monoclinic HfO2, substitutional arsenic impurity at the oxygen site, O site type: 3 × Hf at mean 2.08 Å, spin polarization 0 μB at q = +3 and 1 μB at q = +2, metastable minimum used for q = +3; HSE06 (remark: it has rearranged away from the named sites; one charge is never the lowest (negative U); the host also self-traps holes; such values missed their lab check); full width at half maximum of the emission band at 0 K for hole capture at charge +2 0.40 eV